In experiments on Na2SO4 (thenardite, Fddd), the shear modulus is 22.3 GPa (single crystal, 298 K, isotropic average). r2SCAN gives phase III sodium sulfate a shear modulus of elasticity of 27 GPa and a Young's modulus E of 69 GPa.
r2SCAN gives TiTa2B4 in Immm a shear modulus of elasticity of 238 GPa and a Young's modulus E of 560 GPa.
When NaF (Fm-3m) is measured, the shear modulus is 30.7 GPa and the Young's modulus is 77 GPa (cubic, 293 K, polycrystal average from single-crystal data). r2SCAN predicts that rock-salt sodium fluoride has a shear modulus of elasticity of 35 GPa and a Young's modulus E of 87 GPa.
r2SCAN gives triclinic Mn₄Al₁₁ a shear modulus of elasticity of 79 GPa and a Young's modulus E of 185 GPa.
r2SCAN predicts that monoclinic CaY₂Se₄ in P2/m, monoclinic has a shear modulus of elasticity of 31 GPa and a Young's modulus E of 75 GPa.
r2SCAN predicts that NaOCN in Cm has a shear modulus of elasticity of 9.1 GPa and a Young's modulus E of 25 GPa.
r2SCAN gives rhombohedral cesium metaborate in R-3c, rhombohedral a shear modulus of elasticity of 8 GPa and a Young's modulus E of 22 GPa.
r2SCAN gives orthorhombic Mn₂ZnN in Cmcm, orthorhombic a shear modulus of elasticity of 76 GPa and a Young's modulus E of 183 GPa.
r2SCAN+rVV10 predicts that tetragonal NaZnAs in P4/nmm, tetragonal has a shear modulus of elasticity of 27 GPa and a Young's modulus E of 67 GPa.
r2SCAN+rVV10 predicts that rhombohedral Cd₃In₂S₆ in R3, rhombohedral has a shear modulus of elasticity of 15 GPa and a Young's modulus E of 39 GPa.
As measured, Si3N4 (P31c) has a Young's modulus of 310 GPa (α, ceramic). As measured, Si3N4 (phase not stated) has a shear modulus of 120 GPa (ceramic, hot-pressed). r2SCAN+rVV10 gives alpha-Si3N4 in P31c a shear modulus of elasticity of 144 GPa and a Young's modulus E of 360 GPa.
r2SCAN gives tetragonal CaMg₄Pd₂ in P4₂/mnm, tetragonal a shear modulus of elasticity of 22 GPa and a Young's modulus E of 58 GPa.
r2SCAN predicts that rhombohedral RhBO₃ in R-3c, rhombohedral has a shear modulus of elasticity of 118 GPa and a Young's modulus E of 303 GPa.
r2SCAN+rVV10 gives tetragonal Zn₂GeSiP₄ in I-4, tetragonal a shear modulus of elasticity of 57 GPa and a Young's modulus E of 142 GPa.
r2SCAN+rVV10 predicts that HgBiAs in P3m1 has a shear modulus of elasticity of 14 GPa and a Young's modulus E of 36 GPa.
r2SCAN gives trigonal MnFe₂Co₃ in P-3m1, trigonal a shear modulus of elasticity of 127 GPa and a Young's modulus E of 315 GPa.
r2SCAN predicts that rhombohedral Fe₆CoAl in R-3m, rhombohedral has a shear modulus of elasticity of 92 GPa and a Young's modulus E of 234 GPa.
r2SCAN gives orthorhombic Ga₂SiO₅ in Pnnm, orthorhombic a shear modulus of elasticity of 73 GPa and a Young's modulus E of 188 GPa.
Experimentally, Al2Si2O5(OH)4 (P1) has a shear modulus of 19.7 GPa (kaolinite) and a Young's modulus of 51.97 GPa (kaolinite). r2SCAN+rVV10 predicts that kaolinite Al₂Si₂O₅(OH)₄ has a shear modulus of elasticity of 29 GPa and a Young's modulus E of 76 GPa.
r2SCAN+D4 predicts that triclinic phosphorus pentasulfide in P-1, triclinic has a shear modulus of elasticity of 5 GPa and a Young's modulus E of 13 GPa.
r2SCAN gives Mg2C3 in C2/m a shear modulus of elasticity of 69 GPa and a Young's modulus E of 172 GPa.
r2SCAN gives ZnAl2GeN4 in Pmn21 a shear modulus of elasticity of 117 GPa and a Young's modulus E of 294 GPa.
r2SCAN predicts that orthorhombic Nd₃CoGe₂ in Pnma, orthorhombic has a shear modulus of elasticity of 37 GPa and a Young's modulus E of 94 GPa.
r2SCAN gives tetragonal KCo₂Se₂ in I4/mmm, tetragonal a shear modulus of elasticity of 25 GPa and a Young's modulus E of 62 GPa.